{"compound": "trigonal Mo3Ba6O14", "space_group": "P3", "method": "LDA", "magnetization M [Bohr magnetons per atom]": 0.1}